Q: What does N12 give for the (10-10) surface of Pb3CdS2Se2 (R-3m) (6.0 Å film)?
A: The ionisation energy is 4.50 eV.

Q: What does GGA-PBEsol give for a (100) slab of YAgS2 (C2) (10.0 Å film)?
A: The ionisation energy is 5.93 eV.

Task: estimate the DFT-LDA result for a sheet of AgBSe2.
Answer: ionisation energy 5.63 eV

Task: estimate the DFT-LDA result for the (100) surface of SnGe4C (I-4m2) (3.8 Å film, hydrogen-capped).
Answer: ionisation energy 4.08 eV

Task: estimate the r2SCAN+D3(BJ)-ATM result for a (100) slab of Rb2AgBiCl6 (I4/m) (11.0 Å film).
Answer: ionisation energy 5.96 eV

Q: What does HSE give for the (110) surface of Ba2Ta2O7 (C2/m) (12.4 Å film)?
A: The ionisation energy is 7.08 eV.

Q: What does GGA-PBEsol give for a (001) slab of rock salt KBr (19.7 Å film)?
A: The ionisation energy is 6.02 eV.
As measured, KBr (Fm-3m) has an ionisation energy of 8.37 eV (photoelectric threshold).

Q: What does r2SCAN+SOC give for a (11-20) slab of BaCuBi (P-6m2) (4.6 Å film)?
A: The ionisation energy is 3.11 eV.

Task: estimate the HISS+SOC result for a (11-20) slab of Hf2CN4 (P-3m1) (7.0 Å film).
Answer: ionisation energy 6.05 eV

Task: estimate the HLE16 result for a (110) slab of RbSnCl2I (P-1) (18.4 Å film).
Answer: ionisation energy 7.53 eV

Task: estimate the rVV10 result for a (010) slab of InAl4As3Sb2 (Cm) (4.2 Å film).
Answer: ionisation energy 5.36 eV

Q: What does TASK give for a free-standing 2D crystal of ZrTiSnS6 (R3) (2 layers) (remark: doubtful: the cells may differ in a second way, such as a distortion that only some of them made, so their differences needn't come from the stated change)?
A: The ionisation energy is 6.98 eV.

Task: estimate the r2SCAN+D3(BJ)+SOC result for a free-standing 2D crystal of ordered MoS1.5Te0.5 (P2/m) (3 layers) (remark: doubtful).
Answer: ionisation energy 5.60 eV

Q: What does r²SCAN give for a (100) slab of ordered Mg0.4Zn0.6Se (I-4m2) (8.1 Å film)?
A: The ionisation energy is 6.21 eV.

Task: estimate the HSE result for a (010) slab of ordered AlP0.8As0.2 (Cm) (5.8 Å film).
Answer: ionisation energy 6.00 eV

Task: estimate the HISS result for a free-standing 2D crystal of La2SeF2Cl2 (R-3m) (2 layers).
Answer: ionisation energy 7.72 eV